Q: What does MACE-MPA-0+D3(BJ) (machine-learned potential) give for Pb3SiGe2Cl18 (space group R32, no. 155) (remark: doubtful: the cell and its end members may not have kept one structure)?
A: The energy of mixing from PbGeCl6 and PbSiCl6 in the P312 structure is -2.657 meV/atom.